Computed values

Sc2AsTe (P6_3/mmc, #194), -3% isotropic strain within the (0001) plane by optB88-vdW → near-Fermi-level density of states (DOS, window half-width ≈ 0.2 eV) 0.542 states/eV per atom, total energy per atom referenced to zero strain 17.79 meV/atom, average in-plane stress (tensile positive) -4.305 GPa
HfZrMoGa (P4mm, #99) by HSE06 → near-Fermi-level density of states (DOS, window half-width ≈ 0.2 eV) 0.460 states/eV per atom, Fermi-surface average of vF 5.032 10⁵ m/s
YCu2Si2 (I4/mmm) by HSEsol → near-Fermi-level density of states (DOS, window half-width ≈ 0.2 eV) 0.182 states/eV per atom
HfMoS3Te (P3m1, #156) by HSE06+D3(BJ) (remark: doubtful: the cells may be in different spin or electronic states, so their differences needn't come from the stated change) → near-Fermi-level density of states (DOS, window half-width ≈ 0.2 eV) 0.449 states/eV per atom
In4N3Sb (R3m, #160) by AM05 → near-Fermi-level density of states (DOS, window half-width ≈ 0.2 eV) 0.194 states/eV per atom
PtPd (I4_1/amd, #141) by SOGGA → near-Fermi-level density of states (DOS, window half-width ≈ 0.2 eV) 1.885 states/eV per atom, Fermi-surface average of vF 2.953 10⁵ m/s, ħω_p (directional average) 6.697 eV, in-plane Drude plasma frequency 7.027 eV, bare c-axis plasma frequency ωp,c 5.981 eV, bulk resistivity × MFP, directional mean 4.355 10⁻¹⁶ Ω m²
TiAl6 (C2/m, #12) by PBEsol → near-Fermi-level density of states (DOS, window half-width ≈ 0.2 eV) 0.681 states/eV per atom
Hf2Nb2CN3 (P4mm, #99) by OFR2 → near-Fermi-level density of states (DOS, window half-width ≈ 0.2 eV) 0.344 states/eV per atom
VW (Fd-3m, #227), +0.75% isotropic strain within the (111) plane by HSE06 → near-Fermi-level density of states (DOS, window half-width ≈ 0.2 eV) 0.718 states/eV per atom, Fermi-surface average of vF 6.263 10⁵ m/s, total energy per atom referenced to zero strain -1.218 meV/atom, average in-plane stress (tensile positive) -0.423 GPa
TaW2Mo3 (P4/mmm, #123) by TPSS → near-Fermi-level density of states (DOS, window half-width ≈ 0.2 eV) 0.489 states/eV per atom
Sc3GeTe2 (Immm, #71) by r2SCAN → near-Fermi-level density of states (DOS, window half-width ≈ 0.2 eV) 0.402 states/eV per atom
MoPd4 (R-3m, #166), +1.5% biaxial strain in (0001), no Poisson relaxation by r2SCAN → near-Fermi-level density of states (DOS, window half-width ≈ 0.2 eV) 1.271 states/eV per atom, total energy per atom referenced to zero strain 9.949 meV/atom, average in-plane stress (tensile positive) 6.664 GPa